Calculations on Ni2Pt2Zn3 (space group C2/m, No. 12) with r2SCAN yield an interband ε2 at 3 eV of 9.0 and an interband ε2 at 5 eV of 7.7. Calculations on Mg6Ir2Au (space group P-3m1, No. 164) with r2SCAN yield an interband ε2 at 3 eV of 13 and an interband ε2 at 5 eV of 4.0. With r2SCAN, we obtain for BaRh2GaSn (space group I4mm, No. 107) an interband ε2 at 3 eV of 8.8 and an interband ε2 at 5 eV of 4.8. With r2SCAN, we obtain for HfZr3As4 (space group P3m1, No. 156) an interband ε2 at 0.5 eV of 49, an interband ε2 at 0.75 eV of 40, an interband ε2 at 1 eV of 34, an interband ε2 at 1.25 eV of 32, an interband ε2 at 1.5 eV of 27 and an interband ε2 at 2 eV of 16. With r2SCAN, we obtain for CoNiCu2 (space group R3m) an interband ε2 at 0.5 eV of 53, an interband ε2 at 0.75 eV of 38, an interband ε2 at 1 eV of 38, an interband ε2 at 1.25 eV of 27, an interband ε2 at 1.5 eV of 25 and an interband ε2 at 2 eV of 17. With r2SCAN, we obtain for Y2Ni4PdGa3 (space group P-4m2, No. 115) an interband ε2 at 0.5 eV of 99, an interband ε2 at 0.75 eV of 61, an interband ε2 at 1 eV of 35, an interband ε2 at 1.25 eV of 26, an interband ε2 at 1.5 eV of 21 and an interband ε2 at 2 eV of 17. Calculations on CaZnGa (space group P63/mmc) with r2SCAN yield an interband ε2 at 3 eV of 6.9 and an interband ε2 at 5 eV of 5.0. With r2SCAN, we obtain for Sc4MgCu5 (space group P4/mmm, No. 123) an interband ε2 at 0.5 eV of 76, an interband ε2 at 0.75 eV of 30, an interband ε2 at 1 eV of 17, an interband ε2 at 1.25 eV of 11, an interband ε2 at 1.5 eV of 9.6 and an interband ε2 at 2 eV of 8.8. Calculations on Y6PdAs2Se3 (space group C2/m, No. 12) with r2SCAN yield an interband ε2 at 0.5 eV of 51, an interband ε2 at 0.75 eV of 29, an interband ε2 at 1 eV of 22, an interband ε2 at 1.25 eV of 11, an interband ε2 at 1.5 eV of 6.9 and an interband ε2 at 2 eV of 4.0. With r2SCAN, we obtain for Sr2AgZn3 (space group Cm, No. 8) an interband ε2 at 3 eV of 7.2 and an interband ε2 at 5 eV of 3.2. With r2SCAN, we obtain for Sr2Pd6SnP (space group R-3m) an interband ε2 at 0.5 eV of 53, an interband ε2 at 0.75 eV of 38, an interband ε2 at 1 eV of 24, an interband ε2 at 1.25 eV of 14, an interband ε2 at 1.5 eV of 13 and an interband ε2 at 2 eV of 17. With r2SCAN, we obtain for Ca3Mg (space group Pm-3m, No. 221) an interband ε2 at 3 eV of 2.4 and an interband ε2 at 5 eV of 3.6. Calculations on Ca3MgIn (space group Cmcm) with r2SCAN yield an interband ε2 at 0.5 eV of 79, an interband ε2 at 0.75 eV of 52, an interband ε2 at 1 eV of 32, an interband ε2 at 1.25 eV of 27, an interband ε2 at 1.5 eV of 15 and an interband ε2 at 2 eV of 8.2. Calculations on MgRuSi4 (space group I4/mcm, No. 140) with r2SCAN yield an interband ε2 at 3 eV of 17 and an interband ε2 at 5 eV of 16. With r2SCAN, we obtain for Ni5In3Ge2 (space group Cmcm) an interband ε2 at 3 eV of 12 and an interband ε2 at 5 eV of 12. Calculations on SrLaMgZn (space group F-43m) with r2SCAN yield an interband ε2 at 3 eV of 6.7 and an interband ε2 at 5 eV of 3.4.